{"compound": "gas-phase reaction Si(NHtBu)(NMe2)3 → Si(NH2)(NMe2)3 + Me2C=CH2", "method": "CCSD(T)//PBE0-D3(BJ)", "remark": "not checked against measurements", "enthalpy of activation at 298 K (one step) [kJ/mol]": 295.2}